Simulation summary

When Hf<sub>2</sub>GeO<sub>2</sub> in #2 is calculated with r2SCAN, the atomic volume is 16.0 Å^3/atom.

We ran r²SCAN+rVV10 on NbSeF<sub>2</sub> in #155 (remark: the magnetic order is undecided) and found that its magnetic moment per atom is 0.00 μB/atom.

We ran r²SCAN+rVV10 on MgInAsTe in #31 and found that its bulk elastic modulus is 47 GPa.

When CoRuO2(BO3) in P-3 is calculated with r²SCAN+U, the E<sub>f</sub> is -1.61 eV atom⁻¹.

When Ti<sub>4</sub>Co<sub>6</sub>Rh<sub>2</sub>In<sub>3</sub>Ge in #166 (double counting: fixed, bands: r2scan, kelvin: 600) is calculated with r²SCAN+DMFT at 600 K with a fixed double counting, the magnetic-ion character at the poorer band edge in DMFT, set to 0 if gapless or if a wide band determines the gap is 0.00 %.

We ran r2SCAN on SrAuGaSe<sub>3</sub> in #103 and found that its atomic volume is 25.5 Å^3/atom.

When Cu5TeS4 in I-4 is calculated with r²SCAN+rVV10, the mass per unit volume is 5.20 g/cm3, the cohesive energy of the solid is 3.77 eV atom⁻¹ and the D(E<sub>F</sub>) is 0.756 per eV per atom.

When Mg3TeO5 in P21/m is calculated with r²SCAN+rVV10, the atomic volume is 11.5 Å^3/atom.